Simulation summary

r2SCAN+rVV10 run on otherwise hydrogen-covered, 2×1-reconstructed (001) surface of silicon, reaction SiH2Br2(g) → SiH2Br* + Br* (dissociative adsorption) at the two atoms of one dimer (bare Si and bare Si), computational cell spanning 2.36 nm^2 finished: Si-Si distance at the transition state (a bond that the reaction forms) = 3.12 Å, Br-Si distance at the transition state (a bond that the reaction forms) = 2.55 Å, Si-Br distance at the transition state (a bond that the reaction breaks) = 2.32 Å